First-principles data

crystal; space group; method; result
MnTcP₂; Pmn2₁; r2SCAN; "calculated density 6.72 g cm⁻³; energy relative to competing phases -40 meV per atom; cohesive energy (E_coh) 4.70 eV/atom; density of states at the Fermi level 0.36 per eV per atom"
TlPbBr2Cl; Cmcm; r2SCAN+rVV10; "calculated density 6.18 g cm⁻³; energy relative to competing phases 19 meV per atom; cohesive energy (E_coh) 3.08 eV/atom"
Ni₃Mg; I4/mmm; r2SCAN; formation energy per atom 0.00 eV/atom
Zr₂Li₂CN₂; R3̄m; HSE06; calculated minimum direct band gap 1.39 eV
ZnLi₂SiS₄; Pc; r2SCAN+rVV10; "calculated density 2.55 g cm⁻³; energy relative to competing phases -25 meV per atom; cohesive energy (E_coh) 3.93 eV/atom"
ilmenite SnTiO₃; -; PBEsol; formation energy per atom -2.40 eV/atom
NaCuTe; P4/nmm; mBJ; calculated difference between the lowest direct gap and the fundamental band gap in mBJ 0.00 eV
RbVMoCl6; P1; r2SCAN+U+rVV10; "calculated density 2.89 g cm⁻³; energy relative to competing phases 32 meV per atom"